DFT results

| Formula | Symmetry | Case | Method | Remark | Result |
|---|---|---|---|---|---|
| ScAl | Pm-3m | Os on Sc's site | RPBE on r2SCAN geometries | not checked against measurements | solution energy (against bulk Os and bulk Sc) 0.96 eV |
| Ta2C | P-3m1 | Cl trapped at a vacancy of Ta, Cl next to 3 Ta and 3 C, including the vacancy's formation, Cl taken from HCl with release of H2, removed Ta referred to the pure element | r2SCAN | not checked against measurements | solution energy (without zero-point energy) 5.08 eV; solution energy (with zero-point energy) 5.09 eV |
| Zr atom dissolved interstitially in amorphous Ru50Zr50 | - | relaxed from the largest voids, mean over sites | r2SCAN | not checked against measurements; a learned potential made the glass | solution energy (against bulk Zr) 0.06 eV |
| cubic NiSi2 | Fm-3m | Pt_Si center | optB86b-vdW on r2SCAN geometries | not checked against measurements; may not be converged with the cell's size | solution energy (against bulk Pt and bulk Si) -0.97 eV |